Computed values

r2SCAN meta-GGA run on Mg-Zn-Al compound Mg2ZnAl in P4mm finished: formation energy from the elements = 0.02 eV per atom
GGA-PBEsol run on Mg3 Pb3 Se5 Te1 in P3m1 finished: formation energy from the elements = -0.68 eV per atom